{"compound": "α-cristobalite SiO2(101) surface with 4.9 NH2/nm²", "system": "band of the C-H stretch of CH3 bonded to N (the lower in wavenumber of 2 such; one mode per cell) at the reacting site after the step N-H* + Hf(NEtMe)4 → N-Hf(NEtMe)3* + HNEtMe, cell area 1.6 nm²", "method": "PBEsol", "remark": "such values missed their lab check in r2SCAN+rVV10; one of several forms of this termination; the product may have lower forms", "vibrational frequency in the harmonic approximation [1/cm]": 2843}
{"compound": "(2×1) phase of H-covered Si(001)", "system": "band of the bend of H bonded to Ge and Si (mixed with the bend of GeH bonded to two Si; the lower in wavenumber of 2 such; one mode per cell) at the reacting site after the step H* + H* → H2(g) (with both atoms from the first of two neighbouring top atoms that aren't dimerised (SiH-H and GeH-H); each site atom also has an outer H), cell area 2.4 nm²", "method": "rev-vdW-DF2", "remark": "the product may have lower forms", "vibrational frequency in the harmonic approximation [1/cm]": 572}